monoclinic HfO2 (P2_1/c, monoclinic), defect pair of C replacing O and C replacing O, charge 0, at a 4-fold site of O and a 3-fold site of O, C1 symmetry, atom: the other of the defect's two C, with 1 C and 3 Hf as neighbours / r²SCAN / on-site force constant (stiffest axis, with all other atoms held) 43.4 eV/Å² / on-site force constant (middle axis, with all other atoms held) 24.3 eV/Å² / on-site force constant (softest axis, with all other atoms held) 6.72 eV/Å²
4H-SiC, defect pair of O replacing C and O in an interstitial position, 4H polytype, charge 0, C1 but nearly Cs symmetry, atom: one of the defect's two O, with 2 Si as neighbours / r²SCAN / on-site force constant (stiffest axis, with all other atoms held) 58.5 eV/Å² / on-site force constant (middle axis, with all other atoms held) 16.9 eV/Å² / on-site force constant (softest axis, with all other atoms held) 5.88 eV/Å²
quartz (SiO2) (P3_221, trigonal), defect pair of C replacing Si and Ga replacing Si, charge -1, C1 symmetry, atom: the defect's C, with 4 O as neighbours / r²SCAN / on-site force constant (stiffest axis, with all other atoms held) 46.7 eV/Å² / on-site force constant (middle axis, with all other atoms held) 36.7 eV/Å² / on-site force constant (softest axis, with all other atoms held) 32.2 eV/Å²